Computed values

[r2SCAN+SOC] Nb4Ni4SiGe3 (I4mm), +0.75% uniaxial strain along [110]: mean atomic volume = 14.1 A^3/atom
[HSE] ScZrSnN (P6_3mc, no. 186) (remark: doubtful: it includes the strain energy of another functional's geometry): formation energy per atom = -1.31 eV atom⁻¹
[GGA-PBEsol] MgNbRuNi (F-43m, no. 216): frequency of the lowest Γ-point optical mode (negative values denote imaginary frequencies) = 172.1 1/cm, total EPC strength λ = 0.505, 300 K electron mean free path = 2.973 nm
[r²SCAN] CdGa2Se4 (P-42m, no. 111), with the lattice vectors of ZnGa2Se4: frequency of the lowest Γ-point optical mode (negative values denote imaginary frequencies) = 57.93 1/cm